Calculated properties

With ωB97M-V/SMD//B3LYP-D4 with no outer waters, we obtain for aqueous [AuBr(H2O)3]²⁺ (square planar, singlet) a gold–bromine Wiberg bond order (WBO) of 0.69, a lowest Au–OH2 Wiberg bond index of 0.24 and a maximum gold–water bond order (Wiberg) of 0.39.

With ωB97M-V/SMD//B3LYP-D4 with no outer waters, we obtain for [AuBr4]⁻ in aqueous solution (square planar, singlet) a gold–bromine Wiberg bond order (WBO) of 0.44.